DFT results

Calculations on HgLi2Cl4 (Imma, no. 74) with G₀W₀@r2SCAN yield a calculated band gap by G0W0 of 4.54 eV.

With DFT-r2SCAN, we obtain for GaCo35Y11CeB24 (Cm, no. 8) (remark: the magnetic order is undecided) a largest atomic moment of 0.72 μB, a magnetisation of 0.05 T and a size of the spin polarisation at Fermi level of 7 %.

Calculations on Cu4Al20TeS31 (R3m) with r2SCAN+rVV10 yield a density of 3.20 g/cm³, an energy above competing phases of 14 meV/atom and a cohesive energy of 4.54 eV/atom.

With DFT-HSE06, we obtain for FeNaS2 (P-4m2, no. 115) a calculated least direct gap of 2.37 eV.

With DFT-r2SCAN, we obtain for MnCoS2 (I-42d, no. 122) a largest atomic moment of 4.06 μB, a magnetisation of 0.30 T and a lead of parallel spins over the best other order of -249 meV per magnetic atom.

Calculations on La4Si2AsO8Cl (P21/m, no. 11) with r2SCAN+rVV10 yield a volume of 16.0 Å³ per atom.

Calculations on NiFeSi2 (P21, no. 4) with DFT-r2SCAN yield a density of 6.59 g/cm³, an energy above competing phases of -4 meV/atom, a cohesive energy of 5.05 eV/atom and a states at Fermi level of 0.10 per eV per atom.

Calculations on NbTiN2 (P63/mmc, no. 194) with DFT-r2SCAN yield a density of 6.94 g/cm³, an energy above competing phases of 42 meV/atom, a cohesive energy of 6.76 eV/atom and a states at Fermi level of 0.54 per eV per atom.

Calculations on Al2Ca3Te2O12 (P1, no. 1) with DFT-r2SCAN yield a volume of 11.2 Å³ per atom.

With DFT-r2SCAN, we obtain for Ba8Nb8C7N8 (P-4m2) a net moment of 0.00 μB per atom.

Calculations on GaNi2Mg3La3 (P-62m, no. 189) with DFT-PBEsol yield a bulk modulus of 58 GPa.

Calculations on VBiSr2O6 (Cmc21, no. 36) with DFT-r2SCAN yield an energy of formation of -2.68 eV per atom.

Calculations on Mg7H12F2 (P21/c) with DFT-r2SCAN yield a bulk modulus of 57 GPa.

With DFT-r2SCAN, we obtain for a (116)-oriented surface of BeSi3As2 (P-4m2, no. 115) a surface energy of 1.23 J/m².

With r2SCAN+rVV10, we obtain for InRa2Sb2F (P42/mcm, no. 132) a density of 6.67 g/cm³ and a cohesive energy of 3.77 eV/atom.

With DFT-r2SCAN, we obtain for BiSn3Sc2 (I41/amd, no. 141) a shear modulus of 33 GPa and a Young's modulus of 84 GPa.

With DFT-r2SCAN, we obtain for a (010)-oriented surface of Hf5Mg3O13 (P1, no. 1) a surface energy of 1.50 J/m².

Calculations on Ga2Hf9C6 (P-31m, no. 162) with DFT-r2SCAN yield a calculated band gap of 0.00 eV.

With r2SCAN+U, we obtain for CrVO3 (R-3) a net moment of 0.00 μB per atom.

With DFT-r2SCAN, we obtain for a (100)-oriented surface of L12 AgCu3 a surface energy of 1.42 J/m².

Calculations on CuMoO4 (C2/c) with r2SCAN+U yield a net moment of 0.00 μB per atom.

With DFT-r2SCAN, we obtain for a H_i center in Re3Mo4W4Si22 (C2/m, no. 12) a binding energy of one added H atom of -1.90 eV, a volume that one added H atom takes up of 3.5 Å³ and a change of the cell's net moment with one H atom added of 0.00 μB.

Calculations on MgBa3O4 (R-3c, no. 167) with DFT-r2SCAN yield a calculated band gap of 2.52 eV.

Calculations on a (110)-oriented surface of CaTe2O5 (P21/c, no. 14) with DFT-r2SCAN yield a surface energy of 0.41 J/m².

Calculations on GaSiTe (R-3m, no. 166) with DD-r2SCANH with spin-orbit coupling yield an excess of the least direct gap over the band gap by DD-r2SCANH of 0.46 eV.

Calculations on SnMgLa (Pnma, no. 62) with DFT-r2SCAN yield a bulk modulus of 54 GPa.

With DFT-HSE06, we obtain for CdSiAs2 (Pna21, no. 33) a calculated least direct gap of 1.56 eV. As measured, CdSiAs2 (chalcopyrite, I-42d) has a band gap of 1.6 eV (298 K).

Calculations on BiErS3 (Pnma, no. 62) with r2SCAN+rVV10 (remark: 4f moments left out) yield a net moment of 0.00 μB per atom.

Calculations on WFe2MgSr6O14 (C2, no. 5) with r2SCAN+U yield a calculated band gap of 0.11 eV.

Calculations on Sc2TeO6 (P42/mnm, no. 136) with DFT-HSE06 yield a calculated band gap of 4.43 eV.

Calculations on Sn2SbTe (R3m, no. 160) with r2SCAN+rVV10 yield a shear modulus of 22.1 GPa and a Young's modulus of 54.6 GPa.

Calculations on Zr5Ge3 (Pnma) with DFT-r2SCAN yield a density of 6.94 g/cm³, an energy above competing phases of 46 meV/atom, a cohesive energy of 5.84 eV/atom and a states at Fermi level of 0.47 per eV per atom. In experiments on Zr5Ge3 (Mn5Si3 type, P63/mcm), the density is 7.29 g/cm³ (x-ray density).